First-principles data

formula, space group, functional, remark, result
CoNbSe2 (cobalt niobium selenide), "P21/c, no. 14", r2SCAN+rVV10, -, maximum magnetic moment on an individual atom 1.28 Bohr magnetons; magnetisation μ0M 0.00 T; absolute value of the spin polarization at EF 0.0 %; magnetic energy difference ΔE = E_other − EFM (lowest-energy other order) -25 meV per magnetic atom
AuVF7 (gold vanadium fluoride), "Cm, no. 8", r2SCAN+U, -, maximum magnetic moment on an individual atom 0.33 Bohr magnetons; magnetisation μ0M 0.00 T; magnetic energy difference ΔE = E_other − EFM (lowest-energy other order) -13.5 meV per magnetic atom
Ca2NiSbO6, "P-1, no. 2", r2SCAN+U, the magnetic order is undecided, maximum magnetic moment on an individual atom 1.10 Bohr magnetons; magnetisation μ0M 0.10 T; magnetic energy difference ΔE = E_other − EFM (lowest-energy other order) 1 meV per magnetic atom
CrTiF6 (chromium titanium fluoride), "I4/mmm, no. 139", r2SCAN+U, -, maximum magnetic moment on an individual atom 3.11 Bohr magnetons; magnetisation μ0M 0.00 T; magnetic energy difference ΔE = E_other − EFM (lowest-energy other order) -1 meV per magnetic atom